Calculated properties

GGA-PBE gives CuCo₇ in P4/mmm a formation energy of 0.06 eV/atom.

GGA-PBEsol predicts that InGa₃As₄ in Cm (Cm order with 46% unlike pairs) has a formation energy of -0.26 eV/atom.